Compound, Space group, Method, Remark, Enthalpy of mixing ΔH_mix from the Amm2 end members Ni₃GeSe₄ and Ni₃SnSe₄ [meV per atom]
Ni6SnGeSe8, Imm2, HSE12, doubtful: it includes the strain energy of another functional's geometry, 1.023